Crystal; Space group; System; Theory; Remark; Result
TiTaRu₂; P4/mmm; neutral tantalum-on-ruthenium antisite, 32-atom simulation cell, with respect to the elemental phases; PET-OMAD-S (machine-learned potential); -; E_form 0.82 eV
CrMnTe₂; P3̄m1; (101̄0) slab, film thickness 3.5 Å; PBEsol; -; electron work function 4.41 eV
TaNbAl6; C2/m; (010) surface, 9.6 Å film; r2SCAN; -; electron work function 4.38 eV
BaMg2Bi2; P-3m1; neutral F interstitial, under +1.5% of biaxial strain in the (0001) plane, 30-atom cell; PBE; -; maximum host-atom displacement Δr_max 0.243 Å
Ta₂Nb₃N₅; C2; -; PET-OMat-S (machine-learned potential); -; bulk modulus K 330 GPa
Li₂TaNbO₆; R3; titanium substituting for niobium, 1 of 4 replaced; PBE; -; "total spin magnetic moment of the cell 0.983 μB; maximum local spin moment 0.113 μB"
MgHfOs₂C₄; P4mm; neutral hafnium-on-magnesium antisite, 32 atoms per supercell; PBE; -; electronic DOS in a window of about ±0.4 eV centered on the Fermi energy 0.396 states/eV per atom
Mg₃ZnSiGeO₈; P3m1; neutral oxygen vacancy (site 3 of 4), 28 atoms per supercell; r2SCAN; -; maximum host-atom displacement Δr_max 0.140 Å
rutile germanium oxide; -; (001) slab, film thickness 5.8 Å; revTPSS; -; ionization energy 8.26 eV
Bi₄TeSe₅; R3m; -; PBE+D3(BJ); -; bulk modulus K 40 GPa
hafnium monocarbide (HfC); P6₃/mmc; (0001) slab, film thickness 4.6 Å; PBE; -; theoretical minimum direct energy gap 1.040 eV
L12 TaCo₃; Pm3̄m; (111) slab, film thickness 6.2 Å; PBEsol; -; electronic DOS in a window of about ±0.2 eV centered on the Fermi energy 1.773 states/eV per atom
2H-tantalum(IV) sulfide; P6₃/mmc; -; PBE+D3(BJ); doubtful; electronic DOS in a window of about ±0.4 eV centered on the Fermi energy 0.616 states/eV per atom
NbWMo₂Ru₂Al₂; P4̄m2; zinc substituting for aluminum (site 1 of 2), doped with 12.5% zinc; PBE; -; electronic DOS in a window of about ±0.4 eV centered on the Fermi energy 0.902 states/eV per atom
Ge5S7Se3; P3m1; Sb substituting for Se (site 2 of 3), 1 in 12; PBE+D3(BJ); -; substitution energy E_sub 0.17 eV
La₂TaNbO₈; P2; neutral tantalum self-interstitial, 24 atoms per supercell; PBEsol; -; "total spin magnetic moment of the cell 0.944 μB; maximum local spin moment 0.179 μB"